First-principles data

CH3-terminated amorphous SiO2 (4.1 Si-CH3 nm⁻²), C atom (in a molecule with no bond to the surface; bonded to 3 H and C; one of 4 alike) of intact adsorbed Hf(NEtMe)4, coverage 0.69 × 10¹⁴ cm⁻²; HSE06 ΔSCF on r2SCAN+rVV10 geometries (remark: its lab check passed, but had no case like this; one small patch, and a learned potential made the glass); C 1s binding energy (referenced to the vacuum level of the adsorbate-free surface, calibrated to one measured line): 289.29 eV